Simulation summary

- a free-standing (001) film of 6 cation layers cut from monoclinic (P21/c) Hf0.5Zr0.5O2, Hf and Zr in alternate planes, bare: r2SCAN+rVV10 (remark: not checked against measurements) avg. O bond length (O CN = 2, higher-E_vac side) 2.03 Å, average Bader charge of 2-fold cation-coordinated oxygen at the higher-vacuum-level surface -1.28 e, avg. O bond length (O CN = 3, higher-E_vac side) 2.06 Å, average Bader charge of 3-fold cation-coordinated oxygen at the higher-vacuum-level surface -1.28 e, avg. O bond length (O CN = 4, higher-E_vac side) 2.24 Å, average Bader charge of 4-fold cation-coordinated oxygen at the higher-vacuum-level surface -1.37 e
- bare m-HfO₂(1̄11) surface, Cl atom (bonded to Ti) of intact adsorbed TiCl4, surface coverage 0.76 nm⁻²: HSE06 ΔSCF on r2SCAN+rVV10 geometries (remark: its lab check passed, but had no case like this) Cl 2p3/2 core-level binding energy (CLBE, from the surface's pre-adsorption vacuum level, aligned to one measured peak) 204.41 eV
- adsorbate-free Pt(111), one impact of a neutral 6.8 eV Xe atom, incident at 30° from the normal, on a line that passes 0.41 Å from Pt at the top and 0.81 Å from Pt 2.3 Å below the top, slab at 0 K: r2SCAN molecular dynamics (remark: one trajectory, not a mean) total kinetic energy of the atoms remaining at the end of the 346 fs trajectory 2.29 eV, change in potential energy ΔU at the end of the trajectory, t = 346 fs 1.69 eV, energy dissipated by the damping representing the surrounding solid by the end of the 346 fs run 0.89 eV
- the reaction CHC* → CH* + C* on Co/Si-terminated CoSi(100): harmonic transition-state theory on RPBE//rev-vdW-DF2 decadic logarithm of the forward rate coefficient in s⁻¹ at 200 °C -6.0, decadic logarithm of the forward rate coefficient in s⁻¹ at 300 °C -2.7, decadic logarithm of the forward rate coefficient in s⁻¹ at 400 °C -0.5
- vacuum-separated ZrO₂ (010) slab containing 6 cation layers and constructed from the monoclinic structure (space group P21/c), 1 × (O → NH) per face per cell, cell area 27 Å²: one-shot HSE06 on r2SCAN+rVV10 orbitals and geometries (remark: not checked against measurements) surface energy γ (mean of both faces, relative to the crystal and free NH3 and H2O at 0 K) 2.0 J m⁻², energy with respect to the bulk monoclinic (P21/c) phase and isolated NH₃ and H₂O molecules at 0 K 551.2 meV per cation, reaction energy ΔE per replacement of O with NH on the pristine film, consuming NH₃ and releasing H₂O (negative if favourable) 1.141 eV
- Pca2₁ Hf₀.₅Zr₀.₅O₂ with Y on 12.5% and Ta on 12.5% of the cation sites, zero stress, one Hf₁₂Zr₁₂Y₄Ta₄O₆₄ special quasirandom structure (SQS): r2SCAN+rVV10 average low-frequency dielectric constant at constant strain 24.1, long-axis (a) static dielectric constant, strain-clamped 21.0, ε22(0), electronic plus ionic, at fixed strain 26.2, static dielectric constant along the polar c axis at fixed strain 25.1
- Ta in place of one Sc atom 0.2 Å below the Al/Sc-terminated Al3Sc(111) surface: RPBE on rescaled rev-vdW-DF2 geometries (remark: the same calculation in rev-vdW-DF2 missed its lab check on pure metals) E_f(Ta_Sc) with respect to solid Ta and Sc 0.53 eV, E_seg (vs. equivalent site 4.9 Å deep, negative when this site is preferred) -0.31 eV
- gas-phase reaction Co(iPr-fmd)3 → Co(iPr-fmd)2 + iPr-fmd, iPr-fmd: N,N'-diisopropylformamidinato: a collision-limit estimate on r2SCAN-D4//PBE0-D3(BJ) (remark: not checked against measurements; the functionals disagree widely) log10 of an upper bound on the high-pressure rate constant in s⁻¹ at 200 °C 2.5, log10 of an upper bound on the high-pressure rate constant in s⁻¹ at 300 °C 6.2, log10 of an upper bound on the high-pressure rate constant in s⁻¹ at 400 °C 8.8
- the reaction AlH2(N(CH3)3)* → AlH2* + N(CH3)3* on Al/Rh-terminated RhAl(110): r2SCAN+rVV10//rev-vdW-DF2 (remark: this method puts whole depositions too far uphill) energy change of the surface reaction, each species adsorbed on its own 0.26 eV
- wet-etch step in which aqueous NH₂O⁻ breaks the Si-Ge bond of the SiGe cluster model SiH₂(GeH₃)-GeH₃, 3 additional explicit water molecules, 1 M etchant, associative mechanism: LC-ωPBE-D3(BJ)/SMD//B3LYP-D4 (remark: this method missed its lab check) free energy of the pre-reaction complex with respect to the isolated reactants at 25 °C 26.3 kJ mol⁻¹, G_rel of the 1st intermediate (adduct, T = 25 °C, referenced to separated reactants) 16.8 kJ mol⁻¹, G(TS2) − G(separated reactants) for the Si–Ge bond-breaking step at 25 °C 76.4 kJ mol⁻¹, relative Gibbs energy ΔG of INT2 (bond cleaved, incoming group bound to the central atom, 25 °C, separated reactants as zero) 33.0 kJ mol⁻¹, G(TS3) − ΣG(isolated reactants) for Si–O bond making with H transfer at 25 °C 48.0 kJ mol⁻¹, relative Gibbs energy of the post-reaction complex (25 °C, separated reactants as zero) -44.8 kJ mol⁻¹
- amorphous InGaZnO4, O atom (bonded to 1 In and 2 Ga; 3.89 Å from the defect) at interstitial H (charge +1; as a hydroxyl; nearest metals Ga at 2.4 Å, Zn at 2.4 Å, Zn at 2.5 Å, Zn at 2.8 Å and Ga at 2.9 Å): LAK on r2SCAN geometries (remark: such values missed their lab check; a learned potential made the glass) ¹⁷O quadrupole coupling constant (C_Q) -3.87 MHz
- YCo2Si2 [I4/mmm], r2SCAN structure: HSE06 + Boltzmann transport with a constant mean free path (remark: the same calculation in r2SCAN missed its lab check; a component's sign depends on the scattering that is assumed) low-field Hall coefficient R0 for H ∥ a at T = 295 K 3.59 ×10⁻¹⁰ m³/C, ordinary Hall resistivity per unit field ρH/B at 295 K for weak B along c (negative for electron-like conduction) 0.741 ×10⁻¹⁰ m³/C, orientationally averaged weak-field ordinary Hall coefficient at 295 K 2.64 ×10⁻¹⁰ m³/C